Computed values

1. chromium(III) fluoride in R-3c, NM calculation: DFT (PBEsol) volume 11.8 Å³/atom
2. Na4AuVO5 in Cmcm: PBE+U volume 14.0 Å³/atom
3. InGaN2 in R3m: optB86b-vdW volume 13.6 Å³/atom
4. LaYSc2O6 in P4/mmm: PET-OMat-S (machine-learned potential) volume 13.3 Å³/atom